DFT-r2SCAN run on YBO2Se in Cmc21, No. 36, (130) surface plane, terminated by Se over O finished: tensile surface stress averaged over directions = 0.3 N/m